Calculated properties

HfZr2N4 (C2/m, No. 12), (20-3) surface plane by DFT-r2SCAN => E_surf 1.63 J m-2
YZrTaN4 (Pnma, No. 62), (121) surface plane by DFT-PBEsol => E_surf 1.66 J m-2
ScTiRu2 (Fm-3m, No. 225), (110) surface plane by DFT-PBEsol => E_surf 2.40 J m-2
Zr3TiO8 (P21/c, No. 14), (100) surface plane by r²SCAN+rVV10 => E_surf 1.53 J m-2